First-principles data

With GGA-PBEsol, we obtain for Hf$_{2}$CN [P4/mmm] (-1.6% biaxial strain in the (001) plane) a density of states within about 0.2 eV of the Fermi level of 0.214 states/eV per atom, a mean Fermi velocity of 9.112 10⁵ m/s and a mean in-plane stress, positive in tension of -11.86 GPa.
With HSE06@PBE, we obtain for a sheet of CdSn5O6 (remark: doubtful) an ionization potential of 5.4 eV.